{"formula": "tantalum disulfide (TaS2)", "case": "2D sheet, two layers, turned 180°, S over S", "xc": "PBE+D3(BJ)", "density of states N(E) averaged over approximately EF ± 0.2 eV [states/eV per atom]": 0.743, "bilayer binding energy [J/m2]": 0.365}
{"formula": "titanium diselenide (TiSe2)", "case": "2D sheet, two layers, turned 180°, Se over a deeper Se", "xc": "r2SCAN", "density of states N(E) averaged over approximately EF ± 0.2 eV [states/eV per atom]": 0.265}